Computed values

hybrid DFT (HSE06) predicts that a substitutional Nb impurity at the Zn site in ordered Mg0.25Zn0.75Se in No. 215 (an ordered alloy) has a distance from the Nb atom to its nearest neighbour, Se (charge +3) of 2.41 Å, a displacement of the Nb atom from the lattice site (charge +3) of 0.02 Å, a distance from the Nb atom to its nearest neighbour, Se (charge +2) of 2.47 Å, a displacement of the Nb atom from the lattice site (charge +2) of 0.02 Å, a distance from the Nb atom to its nearest neighbour, Se (charge +1) of 2.54 Å and a displacement of the Nb atom from the lattice site (charge +1) of 0.01 Å.